Simulation summary

Pm-3m SrZrO3(110) on F-43m ZnSe(110)
functional: r2SCAN+rVV10
ideal work of separation: 1.13 J/m^2
shortest distance across the interface: 1.93 Å
interface dipole (ID): -0.837 eV

bilayer of TaNi2TeSe
functional: r2SCAN+rVV10
remark: this method failed a lab check: work of separation
W_sep: 0.363 J/m^2

trigonal La2O3 (0001)/ZnSiO3 (100) interface
functional: r2SCAN+rVV10
ideal work of separation: 1.28 J/m^2
shortest distance across the interface: 1.86 Å
interface dipole (ID): -0.433 eV

NiAl(110) on V-ended V2AlC(0001) (211 MAX structure)
functional: r2SCAN+rVV10
ideal work of separation: 4.44 J/m^2
work of adhesion (capped at twice the metal surface energy): 4.00 J/m^2
contact angle θ: 0 deg
interfacial spacing d: 2.14 Å

Ir (100)/Mo3B2 (100) interface
functional: r2SCAN+rVV10
ideal work of separation: 5.94 J/m^2
shortest distance across the interface: 2.13 Å
contact potential V_c: 1.17 eV

KrF2 (101)/KNdS2 (10-14) interface
functional: r2SCAN+rVV10
ideal work of separation: 3.20 J/m^2
shortest distance across the interface: 2.14 Å
interface dipole (ID): 2.63 eV

Cu (111)/BaB2Se6 (001) interface
functional: r2SCAN+rVV10
remark: this method failed a lab check: work of separation
ideal work of separation: 1.00 J/m^2

PtCoO2 (0001)/V3Sn (110) interface
functional: r2SCAN+rVV10
ideal work of separation: 7.47 J/m^2
shortest distance across the interface: 2.44 Å
contact potential V_c: 1.41 eV

MoO3 (100)/CuInS2 (110) interface
functional: r2SCAN+rVV10
ideal work of separation: 0.456 J/m^2
shortest distance across the interface: 2.01 Å
interface dipole (ID): 1.43 eV

HfN (100)/BaS (100) interface
functional: r2SCAN+rVV10
remark: this method failed a lab check: work of separation
ideal work of separation: 0.781 J/m^2

Ni2Si (100)/BiOI (001) interface
functional: r2SCAN+rVV10
remark: this method failed a lab check: work of separation
ideal work of separation: 0.732 J/m^2

Lu2SiO5 (11-1)/Ca2Sn (100) interface
functional: r2SCAN+rVV10
ideal work of separation: 1.41 J/m^2
shortest distance across the interface: 2.22 Å
interface dipole (ID): -0.569 eV